Simulation summary

formula; space group; theory; mean Bader atomic volume of potassium [Å^3]; mean Bader atomic volume of lead [Å^3]; mean Bader atomic volume of vanadium [Å^3]; mean Bader atomic volume of chlorine [Å^3]
K2PbVCl6; P-1; r2SCAN+U+rVV10; 22.7; 23.5; 11.4; 32.6